Simulation summary

According to DFT (r2SCAN), a Pt_Cu center in cubic Bi1 Cu4 Mg1 [#216] (1 in every 16 substituted) has a substitutional energy of -0.99 eV.
According to r²SCAN+SOC, a Pt_Ag center in tetragonal Ag1 P1 Pd5 [#123] (1 in every 4 substituted) (remark: doubtful: it includes the strain energy of another functional's geometry) has a substitutional energy of 0.01 eV.